Calculations on orthorhombic MnFe$_{2}$B$_{4}$ [Immm, #71] with r2SCAN yield an elastic tensor component C$_{11}$ of 350 GPa, an elastic tensor component C$_{12}$ of 127 GPa, an elastic tensor component C$_{13}$ of 146 GPa, an elastic tensor component C$_{22}$ of 513 GPa, an elastic tensor component C$_{23}$ of 121 GPa and an elastic tensor component C$_{33}$ of 469 GPa.